When calcium aluminum niobium sulfide (Ca2AlNbS6) (R3) is calculated with PET-OMat-S (machine-learned potential), the elastic tensor component C44 is 16.08 GPa, the ν_VRH is 0.283, the longitudinal sound velocity v_l (polycrystalline) is 5.163 km s⁻¹, the isotropic aggregate V_S is 2.839 km s⁻¹ and the θ_D^el is 327.4 K.
We ran PET-OMat-S (machine-learned potential) on platinum cobalt silicide (PtCoSi) (F-43m) and found that its elastic tensor component C44 is 44.63 GPa, its ν_VRH is 0.349, its longitudinal sound velocity v_l (polycrystalline) is 4.999 km s⁻¹, its isotropic aggregate V_S is 2.407 km s⁻¹ and its θ_D^el is 334.6 K.
When Zn2HfSnO6 (R3) is calculated with MACE-MPA-0 (machine-learned potential), the elastic tensor component C44 is 78.17 GPa, the ν_VRH is 0.250, the longitudinal sound velocity v_l (polycrystalline) is 5.691 km s⁻¹, the isotropic aggregate V_S is 3.286 km s⁻¹ and the θ_D^el is 475.6 K.
We ran PET-OMat-S (machine-learned potential) on Pd2Y2SiTe (R3m) and found that its elastic tensor component C44 is 33.56 GPa, its ν_VRH is 0.309, its longitudinal sound velocity v_l (polycrystalline) is 4.359 km s⁻¹, its isotropic aggregate V_S is 2.289 km s⁻¹ and its θ_D^el is 268.5 K.
When Mg4ZnS5 (I4/m) is calculated with MACE-MPA-0 (machine-learned potential), the elastic tensor component C44 is 50.81 GPa, the ν_VRH is 0.238, the longitudinal sound velocity v_l (polycrystalline) is 6.631 km s⁻¹, the isotropic aggregate V_S is 3.887 km s⁻¹ and the θ_D^el is 494.1 K.
When cadmium indium aluminum oxide (CdInAlO4) (R3m) is calculated with MACE-MPA-0+D3(BJ) (machine-learned potential), the elastic tensor component C44 is 24.22 GPa, the ν_VRH is 0.381, the longitudinal sound velocity v_l (polycrystalline) is 5.778 km s⁻¹, the isotropic aggregate V_S is 2.533 km s⁻¹ and the θ_D^el is 367.6 K.
We ran PET-OMAD-S+D3(BJ) (machine-learned potential) on ordered In0.5Ga0.5Se (R3m) and found that its elastic tensor component C44 is 14.67 GPa and its ν_VRH is 0.266.
When In2AlP2As (P3m1) (on the lattice of Ga2AlP2As) is calculated with PET-MAD-S 1.6 (machine-learned potential), the elastic tensor component C44 is 25.49 GPa.
We ran DFT-PBEsol on wurtzite gallium bismuthide and found that its elastic tensor component C44 is 17.58 GPa, its ν_VRH is 0.281, its longitudinal sound velocity v_l (polycrystalline) is 3.113 km s⁻¹, its isotropic aggregate V_S is 1.716 km s⁻¹ and its θ_D^el is 180.1 K.
We ran PET-OMat-S (machine-learned potential) on intermetallic Co2NiCu (I4/mmm) and found that its elastic tensor component C44 is 113.1 GPa and its ν_VRH is 0.326.
When ordered Ta0.2Nb0.8P (P-6m2) is calculated with PET-OMAD-S (machine-learned potential), the elastic tensor component C44 is 173.7 GPa.
When ordered GaP0.5As0.5 (P-4m2) (cell parameters taken from In2PAs) is calculated with DFT-PBEsol (remark: doubtful), the elastic tensor component C44 is 34.78 GPa, the ν_VRH is 0.002, the longitudinal sound velocity v_l (polycrystalline) is 4.060 km s⁻¹, the isotropic aggregate V_S is 2.868 km s⁻¹ and the θ_D^el is 309.6 K.
We ran PET-OMat-S (machine-learned potential) on intermetallic FeRh2Pd (P4mm) and found that its elastic tensor component C44 is 105.3 GPa, its ν_VRH is 0.283, its longitudinal sound velocity v_l (polycrystalline) is 5.111 km s⁻¹, its isotropic aggregate V_S is 2.812 km s⁻¹ and its θ_D^el is 387.2 K.
We ran SevenNet-l3i5 (machine-learned potential) on HgCd2SeTe2 (P3m1) and found that its elastic tensor component C44 is 10.81 GPa.
When intermetallic La3Sn (Pm-3m) is calculated with DFT (r2SCAN), the elastic tensor component C44 is 28.66 GPa, the ν_VRH is 0.272, the longitudinal sound velocity v_l (polycrystalline) is 3.303 km s⁻¹, the isotropic aggregate V_S is 1.848 km s⁻¹ and the θ_D^el is 192.8 K.
When ordered MgS0.25Te0.75 (P-4m2) is calculated with PET-MAD-S 1.6 (machine-learned potential), the elastic tensor component C44 is 19.68 GPa, the ν_VRH is 0.339, the longitudinal sound velocity v_l (polycrystalline) is 4.094 km s⁻¹, the isotropic aggregate V_S is 2.021 km s⁻¹ and the θ_D^el is 216.0 K.
We ran PBE+D3(BJ) on Mo4S2Se3Te3 (P3m1) and found that its elastic tensor component C44 is 22.63 GPa and its ν_VRH is 0.201.
When ScRbSiO4 (P6_3) is calculated with MACE-MPA-0 (machine-learned potential), the elastic tensor component C44 is 19.31 GPa, the ν_VRH is 0.250, the longitudinal sound velocity v_l (polycrystalline) is 4.863 km s⁻¹, the isotropic aggregate V_S is 2.807 km s⁻¹ and the θ_D^el is 352.9 K.
When ordered NiGe0.25Si0.75 (R3) is calculated with MACE-MPA-0 (machine-learned potential), the elastic tensor component C44 is 47.78 GPa.
When ordered Ge0.125Si0.875C (P3m1) is calculated with SevenNet-l3i5 (machine-learned potential), the elastic tensor component C44 is 106.1 GPa, the ν_VRH is 0.251, the empirically estimated Vickers hardness is 18.88 GPa, the longitudinal sound velocity v_l (polycrystalline) is 10.31 km s⁻¹, the isotropic aggregate V_S is 5.944 km s⁻¹ and the θ_D^el is 891.3 K.
When NbSi4C5 (P3m1) is calculated with MACE-MPA-0 (machine-learned potential), the elastic tensor component C44 is 80.72 GPa.
We ran EAM (force field) on intermetallic Co2NiFe (I4/mmm) and found that its elastic tensor component C44 is 108.1 GPa, its ν_VRH is 0.344, its longitudinal sound velocity v_l (polycrystalline) is 5.240 km s⁻¹, its isotropic aggregate V_S is 2.553 km s⁻¹ and its θ_D^el is 381.8 K.
When hafnium rhodium silicide (HfRhSi) (P-62m) is calculated with SevenNet-0 (machine-learned potential), the elastic tensor component C44 is 59.05 GPa, the ν_VRH is 0.389, the longitudinal sound velocity v_l (polycrystalline) is 4.703 km s⁻¹, the isotropic aggregate V_S is 2.005 km s⁻¹ and the θ_D^el is 268.4 K.
When thallium aluminum antimonide (TlAlSb2) (P-4m2) is calculated with DFT-PBE, the elastic tensor component C44 is 25.01 GPa, the ν_VRH is 0.282, the longitudinal sound velocity v_l (polycrystalline) is 3.347 km s⁻¹, the isotropic aggregate V_S is 1.846 km s⁻¹ and the θ_D^el is 187.9 K.